Simulation summary

Crystal; Symmetry; Theory; Remark; Result
Ag2Zn2TeO6; C2/m; HSE06; -; "calculated direct band gap 2.27 eV; calculated E_gap with SO coupling 2.12 eV; calculated direct gap Eg,dir with spin-orbit coupling included 2.26 eV"
Cs3Bi2ScS6; C2/m; r2SCAN+rVV10; -; "calculated direct band gap 2.14 eV; calculated E_gap with SO coupling 1.62 eV"
NaTlCO3; C2/m; r²SCAN; -; "calculated direct band gap 2.65 eV; calculated E_gap with SO coupling 2.17 eV"
Na2Mg3(SO4)3(OH)2·4H2O; Cmc2_1; HSE06; -; "calculated direct band gap 7.01 eV; calculated E_gap with SO coupling 6.97 eV"
Cs3Na2AgF9; P-3m1; HSE06; -; calculated direct band gap 0.37 eV
TiNb3Se6; P6_322; HSE06; -; calculated direct band gap 0.54 eV
CaLaCrTiO6; Pc; HSE06; -; calculated direct band gap 3.77 eV
Rb3Dy3HfS8; R-3m; HSE06; 4f levels left out; calculated direct band gap 2.84 eV
Li2InAlTe4; I-4; HSE06; -; "calculated direct band gap 2.73 eV; calculated E_gap with SO coupling 2.32 eV; calculated direct gap Eg,dir with spin-orbit coupling included 2.46 eV"
C12H10CrO3S; P21; HSE06; -; "calculated direct band gap 4.12 eV; calculated E_gap with SO coupling 4.11 eV"
AgCrHfS4; Cm; HSE06; -; "calculated direct band gap 1.87 eV; calculated E_gap with SO coupling 1.74 eV"
Sr2SnSe4; P2_1/m; HSE06; -; "calculated direct band gap 2.19 eV; calculated E_gap with SO coupling 2.14 eV; calculated direct gap Eg,dir with spin-orbit coupling included 2.14 eV"